Computed values

Task: estimate the r²SCAN-D4//ωB97X-D3(BJ) result for the gas-phase dissociation GaMe(CF3) → GaMe + CF3 (remark: not checked against measurements).
Answer: bond dissociation energy at 0 K 1.46 eV

Q: What does PBE0-D3(BJ)//ωB97X-D3(BJ) give for Zn(CF3)2 → Zn(CF3) + CF3 (gas phase) (remark: not checked against measurements)?
A: The bond dissociation energy at 0 K is 2.85 eV.